Formula & Space group & Method & Result & observed \\
\hline
Bi14MoO24 & P1 & HSE06 & theoretical least direct gap 4.07 eV; density 8.30 g/cm³; energy above competing phases -4 meV/atom & - \\
Li2SiS3 & Cmc2_1 & HSE06+D3 & theoretical least direct gap 4.38 eV; density 2.08 g/cm³; energy above competing phases -16 meV/atom & density = 1.97 g/cm³ (equilibrium orthorhombic, calculated from lattice parameters) \\
Ta6Ni7(10-14) slab & R-3m & r2SCAN+rVV10 & surface energy 3.14 J/m2 & - \\
HfMoP & P-62m & r2SCAN+rVV10 & shear modulus 132 GPa; Young's modulus 330 GPa & - \\